First-principles data

Calculations on Mg₂Zn₃Se₅ in R3m (on the lattice of Mg2Zn3S5) with r2SCAN (remark: without LO-TO splitting) yield a highest phonon wavenumber at q = 0 (without LO–TO splitting) of 398 cm^-1.